## Sr2ZnNiO5 (P-62m)
r²SCAN+U results
calculated E_gap: 1.5 eV

## Ba2GaO6Sb (Fm-3m, cubic)
DFT-r2SCAN results
calculated E_gap: 1.1 eV

## Cl2Cr4Ge2O9 (P321, trigonal)
r²SCAN+U+rVV10 results
calculated E_gap: 3.1 eV

## As3In5Li2Te4 (I-4m2, tetragonal)
DFT-HSE06 results
calculated E_gap: 1.2 eV

## Ca3MgN6Sb2 (C2/m, monoclinic)
DFT-HSE06 results
calculated E_gap: 2.9 eV

## N2TeZr2 (Pnma, orthorhombic)
DFT-HSE06 results
calculated E_gap: 0.7 eV

## NaMgZn2GaO5 (P21)
DFT-r2SCAN results
calculated E_gap: 2.5 eV

## LiMgCl3 (lithium magnesium chloride) (R3c, rhombohedral)
DFT-HSE06 results
calculated E_gap: 6.8 eV

## Hg34Cd2O35(O3) (C2)
DFT-HSE06 results
calculated E_gap: 2.8 eV

## potassium tetratungstate (K2W4O13) (P-3, trigonal)
DFT-HSE06 results
calculated E_gap: 3.4 eV

## YGaO3 (yttrium gallium oxide) (Pna21, orthorhombic), treated as non-magnetic
DFT-HSE06 results
calculated E_gap: 4.8 eV

## Ge11Si6 (R-3m)
DFT-HSE06 results
calculated E_gap: 1.6 eV

## gadolinium gallium garnet (Gd3Ga5O12) (Ia-3d, cubic)
DFT-HSE06 results
calculated E_gap: 5.2 eV
expt.: band gap 5.7 eV (garnet, 298 K)

## Ag2Ge2O7 (C2/c)
DFT-HSE06 results
calculated E_gap: 1.8 eV

## Cs8S39Si8Ta8Te (P1, triclinic)
HSEsol results
calculated E_gap: 1.6 eV

## Cd3SiO4F2 (Pnma)
DFT-HSE06 results
calculated E_gap: 3.7 eV

## HgSc2SnS6 (mercury scandium tin sulfide) (I41/amd, tetragonal)
DFT-HSE06 results
calculated E_gap: 2.0 eV

## beta-molybdenum disilicide, treated as non-magnetic
DFT-r2SCAN results
calculated E_gap: 0.2 eV

## Mo6Ga2Ge7 (molybdenum gallium germanide) (R-3, rhombohedral)
DFT-r2SCAN results
calculated E_gap: 0.0 eV

## IrPtSb2ScZr (R3m, rhombohedral)
DFT-HSE06 results
calculated E_gap: 1.6 eV

## TlGeAsO6 (P321)
DFT-HSE06 results
calculated E_gap: 2.3 eV

## Pb2TeO6 (P312)
r²SCAN+rVV10 results
calculated E_gap: 1.5 eV

## WTe2S2O15 (Cc)
DFT-HSE06 results
calculated E_gap: 2.6 eV

## CsAc3SbAsTe2 (P2/m)
DFT-HSE06 results
calculated E_gap: 0.9 eV

## Al2CuHO4 (P21/c, monoclinic)
DFT-HSE06 results
calculated E_gap: 4.1 eV

## Sr3LaH9 (strontium lanthanum hydride) (Pm-3m, cubic)
DD-r²SCANH with spin-orbit coupling results
calculated E_gap: 1.3 eV

## K4YBi3S8 (potassium yttrium bismuth sulfide) (R-3m, rhombohedral)
r²SCAN+rVV10 results
calculated E_gap: 1.8 eV

## As2O5 (P21/c)
DFT-HSE06 results
calculated E_gap: 3.3 eV

## RaSn2O5 (radium tin oxide) (Cmce, orthorhombic)
DFT-HSE06 results
calculated E_gap: 3.2 eV

## As4CsKLi2Mn4 (P4mm, tetragonal)
DFT-r2SCAN results
calculated E_gap: 1.0 eV

## irarsite (AsIrS) (P213, cubic)
G0W0 with spin-orbit coupling results
calculated E_gap: 2.2 eV

## Rb2Li2HfTe4 (rubidium lithium hafnium telluride) (C222, orthorhombic)
DFT-HSE06 results
calculated E_gap: 2.4 eV